| Formula | Space group | Case | Functional | Remark | Result |
|---|---|---|---|---|---|
| aluminum- and chlorine-doped TiO₂ of the α-PbO₂ type (1 Al in place of titanium and 1 Cl in place of oxygen in 8 formula units) | - | lowest arrangement found, stress-free | GGA-PBEsol | the same calculation in r2SCAN+rVV10 missed its lab check; these methods wrongly put other TiO2 phases below rutile; the α-PbO2-type cell's phonons weren't tested | energy relative to rutile -1.8 meV per formula unit |
| unmodified cobalt (0001) | - | ordered monolayer of the carboxylic acid C5H10O2 (R-COOH → RCOO* + ½ H2, R = butyl) | rev-vdW-DF2 | not checked against measurements; a small difference, which magnifies errors | reaction energy per additional molecule as coverage goes from 3.81 to 4.76 nm⁻² (negative if favourable) -1.4 eV; reaction energy per additional molecule as coverage goes from 4.76 to 5.44 nm⁻² (negative if favourable) -0.7 eV |
| Al₂O₃ (amorphous, 7.2 surface OH per nm²) | - | reacted B2H6 (rearranged), coverage 0.90 per nm² | r2SCAN on r2SCAN+rVV10 geometries | one small patch, and a learned potential made the glass; the surface is metastable, as it has a lower form; other products may be lower | adsorbate-induced vacuum level shift relative to the adsorbate-free surface 0.60 eV |
| step in which adsorbed Sc(CH₃)Cl₂ and adsorbed H react to give adsorbed ScCl₂ and adsorbed CH₄ on Al/Sc-terminated Al₃Sc(111) | - | - | RPBE//rev-vdW-DF2 | this method puts whole depositions too far uphill | reaction energy with each species adsorbed separately -0.25 eV |
| gamma-TiAl | P4/mmm | - | PBEsol + Boltzmann transport | the same calculation in r2SCAN missed its lab check | a-axis phonon-limited resistivity at 373 K 20.9 μΩ·cm; electrical resistivity due to phonon scattering at 373 K, current along c 37.5 μΩ·cm; direction-averaged phonon-limited resistivity at 373 K 24.5 μΩ·cm |
| molybdenum | Im3̄m | step edge parallel to [001] between (110) terraces, unreconstructed, one layer high, from the vicinal (320) surface with terraces 11.1 Å wide, mean over the Mo atoms with 10 neighbours within 3.25 Å | GGA-PBEsol | - | outward relaxation perpendicular to the vicinal surface relative to the bulk-terminated position -0.09 Å; average bond length change relative to bulk -1.3 %; occupied d-band center relative to the Fermi level -2.36 eV |
| bare W(110) | - | C atom (in C6H15NSi; bonded to H, N and 2 C; one of 2 alike) of reacted SiH3(NiPr2) (split into C6H16NSi (on W) and H (on W)), coverage 0.88 per nm² | PBEsol ΔSCF on r2SCAN+rVV10 geometries | its lab check passed, but had no case like this; other products may be lower | binding energy of the C 1s photoemission line (zero at the Fermi level, calibrated using one measured line) 285.73 eV |
| 4H-silicon carbide | - | O–B defect pair (O_C–B_C), 4H polytype, charge 0, spin 1/2, on the hexagonal site of C and the quasi-cubic site of C, about Cs symmetry, nucleus: Si with 4 C at 1.88 to 1.89 Å, 2.91 Å from the atom with the most spin | HSE | the isotropic part lacks core polarization | ²⁹Si principal hyperfine coupling constant (smallest in magnitude) -19.8 MHz; ²⁹Si A-tensor principal component of second-largest magnitude -21.0 MHz; ²⁹Si HF tensor principal value A_ii (largest in magnitude) -27.0 MHz |
| the gas-phase ion-pair formation e⁻ + SiH3(Me-amd) → SiH3⁺ + Me-amd⁻ + e⁻ | - | Me-amd: N,N'-dimethylacetamidinato | B2GP-PLYP-D3(BJ)//ωB97X-D3(BJ) | not checked against measurements | thermochemical onset at 0 K 10.24 eV |
| an O vacancy holding one H in amorphous In-Ga-Zn oxide (In:Ga:Zn = 2:1:1) | - | mean over sites | r²SCAN | a learned potential made the glass; not checked against measurements | ΔE‡ of the lowest-barrier hop from H on metal to hydroxyl, defect charge +1 1.18 eV; minimum single-hop migration barrier of H among metal sites, q = +1 1.69 eV |
| cubic indium oxide | - | vacancy–Mg defect pair (V_In–Mg_In), charge 0, spin 1, on the In site with 6 O at a mean 2.18 Å and the In site with 6 O at a mean 2.19 Å, about C1 symmetry, nucleus: In with 5 O at 2.09 to 2.16 Å, 2.97 Å from the atom with the most spin | r2SCAN on HSE06 geometries | - | indium-115 quadrupole coupling constant eQV_zz/h 308 MHz; Voronoi spin population of the atom 0.002 electrons |
| rhodium–tungsten neutral-atom pair in isolation | - | lowest electronic state found | scalar-relativistic r2SCAN | - | energy of the next electron configuration found above the lowest at 0.4 Å separation 0.25 eV; energy of the next electron configuration found above the lowest at 0.45 Å separation 0.49 eV; energy of the next electron configuration found above the lowest at 0.5 Å separation 0.95 eV; energy of the next electron configuration found above the lowest at 0.6 Å separation 0.08 eV; energy of the next electron configuration found above the lowest at 0.7 Å separation 0.30 eV; energy of the next electron configuration found above the lowest at 0.8 Å separation 0.07 eV |
| amorphous Si₃N₄, surface groups: 4.3 NH₂/nm² + 4.3 NH/nm² | - | reaction NH2* + MeSH → SMe* + NH3 (MeSH = methanethiol), 1.16 nm² cell | r2SCAN+rVV10 | this method missed its lab check on barriers; its edge-sharing tetrahedra may be unusually reactive; one patch of a glass that a learned potential made; the slab has a lower form | E_a from the adsorbed state 1.12 eV; energy of the transition state with respect to the separated reactants 0.50 eV |
| α-quartz silica | P3₂21 | N–Ge defect pair (N_O–Ge_Si), charge +1, spin 1, about C1 symmetry, nucleus: N with 1 Si at 1.81 Å and 1 Ge at 1.90 Å, part of the defect and with the most spin | PBEsol on HSE06 geometries | - | ¹⁴N Fermi contact hyperfine constant 21.7 MHz; axial part b of the ¹⁴N hyperfine interaction (A∥ = a_iso + 2b) -19.6 MHz; ¹⁴N quadrupole coupling constant e²qQ/h -3.22 MHz; Voronoi spin population of the atom 1.625 electrons |
| first intermediate in the aqueous cleavage of the B-O bond of B(OH)2-OSi(OH)3 (a cluster model of borosilicate glass) by HF | - | 3 further explicit waters, etchant at 1 mol/L, associative path; at this point: adduct | B3LYP-D4/C-PCM | - | length of the B–O bond to the leaving group 1.453 Å; B–F distance to the incoming group 1.439 Å; ∠(new bond, bond to LG) 108 deg |
| defect complex of an oxygen vacancy and an added chlorine atom near the a-SiO₂/a-InGaZnO₄ heterointerface (model 2) | - | 5.7 Å into the amorphous SiO2 from interface 1 | TASK | one site in one model; one charge is only metastable; the same calculation in HSE06 missed its lab check | (+1/0) charge transition level above the VBM of amorphous InGaZnO₄ 2.91 eV |
| Si DB with N_2O backbonding near the Si₄O₅N₂/Si(001) interface | - | 1.9 Å into the amorphous Si4O5N2 from interface 1, total charge 0, reaction: Si-H + HCl → Si-Cl + H2 | RPBE | one path at one site in one model; not checked against measurements | initial-state energy relative to the isolated neutral passivated site and gas-phase HCl 0.38 eV; transition-state energy E_TS referenced to the isolated neutral passivated dangling bond and HCl(g) 2.19 eV; final-state energy relative to the isolated neutral passivated site and gas-phase HCl 0.10 eV; reaction energy ΔE_r with non-interacting reactants and non-interacting products -0.08 eV |
| gas-phase dissociative electron attachment e⁻ + Mo(NtBu)2(OH)2 → Mo(NtBu)2(OH)⁻ + OH | - | - | ωB97M-V//ωB97X-D3(BJ) | not checked against measurements | thermochemical onset at 0 K 2.86 eV |
| Fe substitutional at the Pt site of freestanding single-layer 1T-PtSe₂ | - | - | HSE | a hybrid suits the metal reservoir poorly; not checked against measurements | formation energy when neutral (from bcc Fe and fcc Pt) 0.98 eV |
| dissociative ionization of gas-phase FeOF₂ by electron impact to give FeOF⁺ + F + 2e⁻ | - | - | PBE0-D3(BJ)//ωB97X-D3(BJ) | not checked against measurements; a ground state's spin is unsure | thermochemical onset at 0 K 14.17 eV |
| amorphous InGaZnO4 (cooled at 3 K/ps) | - | O atom (bonded to 2 In and 2 Zn; 3.67 Å from the defect) at an O vacancy holding one H (charge -1; as H on metal; the missing O was bonded to 3 In; nearest metals In at 1.6 Å, In at 2.1 Å, In at 2.2 Å, Ga at 2.9 Å and Ga at 3.5 Å) | r²SCAN | not checked against measurements; a learned potential made the glass; metals trap two of the electrons, and in HSE06 such forms are almost never as stable as charge +1; without the cell's charged background, about 0.2 eV higher per unit of positive charge; with the core hole its sign may differ | initial-state ΔBE(O 1s) vs. the O mean in the defect-free film 0.42 eV; defect-induced initial-state shift in the O 1s binding energy of the same atom 0.09 eV |
| TiN(111) + 1 ML O (next-layer N sites) + 1/3 ML H (on O) | - | (dimethylamino)trimethylsilane adsorbed, 0.93 nm² cell | r2SCAN+rVV10 | not checked against measurements | molecular adsorption energy (negative if bound) -1.21 eV |
| SrTiO₃ in the perovskite structure with 1 H_i and 1 Ti-site Sc per 4 f.u. | - | lowest arrangement found, stress-free, space group P1 | DD-PBE0 on r2SCAN+rVV10 geometries | not checked against measurements | calculated band-gap energy 3.63 eV |
| wurtzite AlN with In on 12.5% of the cation sites and Gd on 12.5% of the cation sites | - | stress-free, one quasi-random Al36In6Gd6N48 cell | r²SCAN | the same calculation in HSE06 missed its lab check; 4f levels left out | calculated band-gap energy (counting any defect levels) 3.03 eV |